Computed values

a free-standing (-101) film of 8 cation layers cut from monoclinic (P21/c) Hf0.5Zr0.5O2, Hf and Zr in alternate planes, at -3% biaxial strain, bare
functional: r2SCAN+rVV10
remark: not checked against measurements
mean bond length of O bound to 2 cations (at the surface): 2.01 Å
mean Bader charge of O bound to 2 cations (at the surface): -1.25 e
mean bond length of O bound to 3 cations (at the surface): 2.10 Å
mean Bader charge of O bound to 3 cations (at the surface): -1.32 e

m-HfO2 (111) slab in vacuum (P21/c, 8 cation layers), uncovered surfaces
functional: r2SCAN+rVV10
remark: not checked against measurements
mean bond length of O bound to 2 cations (at the surface): 1.99 Å
mean Bader charge of O bound to 2 cations (at the surface): -1.26 e
mean bond length of O bound to 3 cations (at the surface): 2.14 Å
mean Bader charge of O bound to 3 cations (at the surface): -1.33 e
mean bond length of O bound to 4 cations (at the surface): 2.20 Å
mean Bader charge of O bound to 4 cations (at the surface): -1.34 e

a free-standing (111) film of 5 cation layers cut from monoclinic (P21/c) ZrO2, 2×1 cell, bare
functional: r2SCAN+rVV10
remark: not checked against measurements
mean bond length of O bound to 2 cations (at the surface): 2.01 Å
mean Bader charge of O bound to 2 cations (at the surface): -1.26 e
mean bond length of O bound to 3 cations (at the surface): 2.16 Å
mean Bader charge of O bound to 3 cations (at the surface): -1.34 e
mean bond length of O bound to 4 cations (at the surface): 2.22 Å
mean Bader charge of O bound to 4 cations (at the surface): -1.35 e

freestanding anatase (I41/amd) TiO2 (101) slab with 4 cation layers, (2×1) surface cell of 39 Å², 4 H2O adsorbed per side
functional: r2SCAN+rVV10
remark: not checked against measurements
mean bond length of O bound to 2 cations (at the surface): 1.88 Å
mean Bader charge of O bound to 2 cations (at the surface): -1.15 e
mean bond length of O bound to 3 cations (at the surface): 1.96 Å
mean Bader charge of O bound to 3 cations (at the surface): -1.19 e
mean Bader charge of H2O bound to no cations (at the surface): 0.01 e
mean bond length of H2O bound to 1 cation (at the surface): 2.17 Å